DFT results

orthorhombic GaMg14Sn (space group Amm2)
functional: r2SCAN
E_form: -0.02 eV per atom

orthorhombic Ag3Au3Ga2 (space group Cmcm)
functional: r2SCAN
unscreened intraband plasma energy: 5.58 eV
lowest principal unscreened plasma frequency: 4.88 eV
−Re(ε)/Im(ε) at a wavelength of 633 nm: 1.8
solar absorptance of an opaque sample: 21 %
daylight transmittance of a 10 nm film: 33 %
width of the hyperbolic region: 0.00 eV

hexagonal C2SSiV4 (space group P-6m2)
functional: r2SCAN
dNN(V–C): 2.04 angstrom
dNN(V–S): 2.41 angstrom
dNN(V–Si): 2.53 angstrom

monoclinic Li3O8P2W (space group C2/m)
functional: r2SCAN+U
V/N: 10.1 A^3/atom

trigonal MnSeTe (space group P3m1)
functional: r2SCAN+rVV10
saturation magnetic polarisation Js: 0.51 T
spin polarisation at the Fermi level: 64 %

cotunnite-type barium hydride
functional: HSE06
calculated band gap: 3.84 eV

cubic AuBa (space group Fm-3m)
functional: r2SCAN
interband contribution to ε2 at 0.5 eV: 0.07
interband contribution to ε2 at 0.75 eV: 4.4
interband contribution to ε2 at 1 eV: 14
interband contribution to ε2 at 1.25 eV: 26
interband contribution to ε2 at 1.5 eV: 21
interband contribution to ε2 at 2 eV: 5.6

cubic RuScZn4 (space group F-43m)
functional: r2SCAN
wavelength of the dip in reflectivity: 400 nm
R at the reflectance dip: 55 %

ScF3 (space group R-3c)
functional: r2SCAN
density: 2.66 g cm⁻³
measured: density 2.62 g/cm³

Mg2RhPt (space group Fm-3m)
functional: r2SCAN
real part ε1 of the complex permittivity for 633 nm light: -11
imaginary part of the dielectric constant at a wavelength of 633 nm: 18

monoclinic As3O9Y (space group Cc)
functional: r2SCAN
dNN(As–O): 1.63 angstrom
dNN(Y–O): 2.24 angstrom

rhombohedral K2S8SnU3 (space group R3m)
functional: HSE06
calculated minimum direct band gap: 2.20 eV

orthorhombic CoCuSc3 (space group Fmmm)
functional: r2SCAN
shear modulus μ: 23.2 GPa
Young modulus: 63.6 GPa
Poisson's ratio σ: 0.37
density: 4.77 g cm⁻³
bulk modulus B: 81.7 GPa
universal anisotropic index: 2.0

orthorhombic AuCY3 (space group Pnma)
functional: r2SCAN
ρλ product along the least favorable axis: 45.2 ×10⁻¹⁶ Ω m²
transport spin polarization: -7 %

tetragonal Au3Ga4La2Pt (space group P-4m2)
functional: r2SCAN
unscreened intraband plasma energy: 4.38 eV
lowest principal unscreened plasma frequency: 2.39 eV
lowest volume plasmon energy Ep: 12.71 eV
−Re(ε)/Im(ε) at a wavelength of 633 nm: 0.32
solar absorptance of an opaque sample: 37 %
daylight transmittance of a 10 nm film: 30 %

LaPd2Cu (space group R-3m)
functional: r2SCAN
La-5d N(EF) per eV per La atom: 0.71
La-4f N(EF) per eV per La atom: 0.046
Pd-4d N(EF) per eV per Pd atom: 0.13
Cu-3d N(EF) per eV per Cu atom: 0.15

rhombohedral CrNb3O24P6 (space group R3)
functional: r2SCAN+U
local magnetic moment on Cr: 2.43 μB

orthorhombic AuMgPd14 (space group Amm2)
functional: r2SCAN
Pd-4d N(EF) per eV per Pd atom: 1.13
Au-5d N(EF) per eV per Au atom: 0.27

tetragonal CaCeO2Te (space group I4mm)
functional: r2SCAN shifted to the HSE06 gap
calculated optical absorption onset relative to Eg: 0.05 eV
lowest photon energy with direct absorption coefficient α_dir ≥ 10 μm⁻¹: 1.24 eV
optical absorption coefficient for vertical transitions at a wavelength of 589 nm: 21 per μm
ideal solar cell efficiency for a 0.5 μm thick absorber with direct absorption only: 31.3 %

cubic Fe4NbSc (space group F-43m)
functional: r2SCAN
shear modulus μ: 86.7 GPa
Young modulus: 215 GPa
Poisson's ratio σ: 0.24
density: 7.10 g cm⁻³
bulk modulus B: 136 GPa
universal anisotropic index: 0.12

monoclinic In3KS5 (space group C2/m)
functional: HSE06
calculated band gap: 2.43 eV

tetragonal CrZn3Zr4 (space group P4/mmm)
functional: r2SCAN
real part ε1 of the complex permittivity for 633 nm light: 4.9
imaginary part of the dielectric constant at a wavelength of 633 nm: 23

tetragonal CaCs2MgSb2 (space group P-4m2)
functional: r2SCAN+rVV10 shifted to the HSE06 gap
index of refraction at 589 nm for light polarized perpendicular to the c-axis: 3.11
refractive index nc at 589 nm: 3.03

monoclinic Ca5NaO6 (space group C2/m)
functional: r2SCAN
average partial charge on sodium by Bader partitioning: 0.85 e
average partial charge on calcium by Bader partitioning: 1.53 e
average partial charge on oxygen by Bader partitioning: -1.42 e